| Formula | Case | Functional | Remark | Result |
|---|---|---|---|---|
| C occupying Si sites at the coincidence-lattice interface of B20-structured CoSi(001) against Ti-terminated TiN(111) | one solute atom per 1.15 nm², matched at 6:15 surface cells, rotated by 0°, TiN strained by 1.5% and -2.4% | r²SCAN | not checked against measurements; an idealized interface, with no sites tried inside the TiN; may not be fully relaxed; the host has moments that may be an artifact; the interface was relaxed in a higher electronic state; the conductor would break within itself first | impurity segregation energy to the cleaved TiN face from substitutional solution in bulk CoSi (negative favours segregation) -1.84 eV |
| Si substituting for Co at the coincidence interface of B20 CoSi(001) with Ti(0001) | one antisite atom per 1.15 nm², matched at 6:15 surface cells, rotated by 0°, Ti strained by 3.4% and -0.5% | r²SCAN | not checked against measurements; an idealized interface, with no sites tried inside the Ti; the partner has distorted; a lower, rearranged form isn't counted; may not be fully relaxed; the host has moments that may be an artifact; the interface was relaxed in a higher electronic state; the conductor would break within itself first | E_seg^FS, antisite from bulk CoSi to the CoSi fracture surface (negative = binding) -2.49 eV |